SiO2/4H-SiC(11-20), Si on C's site (charge +2; 2.6 Å into the 4H-SiC from the interface; nearest its centre are Si at 0.0 Å, C at 1.9 Å and C at 1.9 Å) in a stack by PBEsol on HSE06 geometries (remark: atoms' shifts narrowly missed their lab check; one small model of the interface; includes a wider rearrangement of the stack; atoms move off their sites) → initial-state shift in the 2p binding energy of one silicon atom caused by the defect centered 3.3 Å away 0.96 eV, defect-induced ΔEB(C 1s) (initial state, one atom 3.3 Å from the defect center, lower of 2 distinct values there) 0.35 eV, initial-state ΔBE(C 1s) due to the defect (single atom, higher ΔBE of 2 site types 3.3 Å from defect center) 0.44 eV